formula & system & functional & remark & result \\
\hline
TiN(111) with a complete O monolayer at the would-be N positions and 1/3 ML of H bound to O & N atom (in C8H27HfN4; bonded to 2 C and Hf) of reacted Hf(NMe2)4 (turned into C8H27HfN4 (with H3 from the slab, on O)), areal coverage of 0.62 per square nanometer & r²SCAN+rVV10 & an idealized termination; other products may be lower & shortest N–C bond length 1.44 Å; longest N-C bond distance 1.45 Å; length of the N–Hf bond 2.08 Å; vertical distance above the highest heavy atom of the adsorbate-free surface 4.3 Å \\
amorphous InGaZnO$_4$ surface with OH at an areal density of 6.9 nm⁻² & N atom (in C4H13N2OSn; bonded to 2 C and Sn, and to Ga of the surface) of the adsorbed product of the step O-Sn(NMe2)3* + H2O → O-Sn(NMe2)2(OH)* + HNMe2 (earlier: Sn(NMe2)4 binds at O-H and loses NMe2 as HNMe2), areal coverage of 0.86 per square nanometer & r²SCAN+rVV10 & one small patch, and a learned potential made the glass; the surface is metastable, as it has a lower form; the product may have lower forms & shortest N–C bond length 1.47 Å; longest N-C bond distance 1.48 Å; length of the N–Sn bond 2.23 Å; length of the N-Ga bond to the substrate 1.96 Å; vertical distance above the highest heavy atom of the adsorbate-free surface 0.7 Å \\
amorphous Al$_2$O$_3$ surface with OH at an areal density of 7.2 nm⁻² & N atom (in a molecule with no bond to the surface; bonded to 2 C and Si; accepting an H bond from O) of intact adsorbed SiH3(NiPr2), areal coverage of 0.90 per square nanometer & r²SCAN+rVV10 & one small patch, and a learned potential made the glass; the surface is metastable, as it has a lower form & shortest N–C bond length 1.49 Å; longest N-C bond distance 1.50 Å; length of the N–Si bond 1.75 Å; H···A distance as acceptor A in O–H···A 1.76 Å; vertical distance above the highest heavy atom of the adsorbate-free surface 1.1 Å \\
clean Al(111) surface & N atom (bonded to 2 C and Hf, and to Al of the surface) of intact adsorbed HfCp(NMe2)3, areal coverage of 0.91 per square nanometer & r²SCAN+rVV10 & - & shortest N–C bond length 1.48 Å; longest N-C bond distance 1.49 Å; length of the N–Hf bond 2.28 Å; length of the N-Al bond to the substrate 2.06 Å; vertical distance above the highest heavy atom of the adsorbate-free surface 2.9 Å \\
amorphous HfO2 with 6.7 OH per nm² & N atom (in C6H19AlN3; bonded to 2 C and Al, and to Hf of the surface) of reacted Al(NMe2)3 (turned into C6H19AlN3 (with H from the slab, on Hf and O)), coverage 0.84 per nm² & r²SCAN+rVV10 & one small patch, and a learned potential made the glass; other products may be lower & shortest N–C bond length 1.46 Å; longest N-C bond distance 1.47 Å; length of the N–Al bond 1.88 Å; length of the N-Hf bond to the substrate 2.52 Å; vertical distance above the highest heavy atom of the adsorbate-free surface 0.9 Å \\
hydroxylated (0001) surface of hexagonal La$_2$O$_3$ with 10.0 OH groups per nm² & N atom (in C7H12NOZr; bonded to 2 C and Zr; accepting an H bond from O) of the adsorbed product of the step O-Zr(C5H5)(NMe2)2* + H2O → O-Zr(C5H5)(NMe2)(OH)* + HNMe2 (earlier: ZrCp(NMe2)3 binds at O-H and loses NMe2 as HNMe2), areal coverage of 0.83 per square nanometer & r²SCAN+rVV10 & one of several forms of this termination; the surface is metastable, as it has a lower form; the product may have lower forms & shortest N–C bond length 1.44 Å; longest N-C bond distance 1.45 Å; length of the N–Zr bond 2.25 Å; H···A distance as acceptor A in O–H···A 1.83 Å; vertical distance above the highest heavy atom of the adsorbate-free surface 1.7 Å \\